First-principles data

At the PBE0-D3(BJ) level, gaseous [YCl3]2 shows a d_min(Y-Cl), central atom to ligand of 2.419 Å, a longest Y-Cl bond length, centre to ligand of 2.630 Å, an IAO charge on the central Y of 1.18 e, a Bader charge of the central Y atom of 2.13 e and a through-space distance between the two central atoms of 3.898 Å.
According to ωB97X-D3(BJ), gaseous YCl3(C2H4)⁺ (doublet, in loosely held pieces, cation of: trichloro(ethylene)yttrium) (remark: DFT may falsely share the charge between the ion's pieces) has a shortest Y–Cl interatomic distance of 2.386 Å and a shortest Y–C interatomic distance of 3.779 Å.